Ca2 Ga4 Pd3 Pt1 (space group P-4m2, #115) was studied in r2SCAN (remark: metallic, and in good metals electrons carry most of the heat), where its bulk/shear modulus ratio equals 4.35, its longitudinal acoustic velocity equals 4.05 km s⁻¹, its transverse speed of sound equals 1.70 km s⁻¹, its mean sound velocity vm equals 1.92 km s⁻¹, its Debye temperature TD equals 216 K and its minimum lattice thermal conductivity κ_min equals 0.59 W/m·K.